First-principles data

ordered Sn0.375Ge0.25Si0.375 (P3m1, trigonal), at 1 GPa; AM05+SOC; N(E) within ~0.2 eV of EF 0.181 states/eV per atom
B2 PdAl (Pm-3m), +1.6% biaxial strain in the (001) plane; PET-OMAD-S (machine-learned potential); strain energy 3.258 meV atom⁻¹; ⟨σ∥⟩ (tension positive) 2.287 GPa
K3Tl3H4F2 (C2), on the lattice of Cs3K3H4F2; HSE12s; electron effective mass 0.64 mₑ
NiCo6In (P4/mmm), on the lattice of NiCo6Al; r2SCAN; N(E) within ~0.2 eV of EF 0.827 states/eV per atom; spin polarization near the Fermi level -70.80 %; maximum atom-resolved spin moment 1.986 Bohr magnetons; orbital moment of the most magnetic element 0.071 Bohr magnetons